bare Co(0001) slab, F atom (bonded to 3 Co of the surface; one of 3 alike) of reacted NF3 (split into N (on Co) and 3 × F (on Co)), coverage 1.19 per nm² | r²SCAN+rVV10 (remark: other products may be lower) | distance from F to the nearest surface Co atom 2.01 Å | largest F(adsorbate)–Co(surface) bond distance 2.05 Å | height relative to the topmost heavy atom of the surface before adsorption 1.5 Å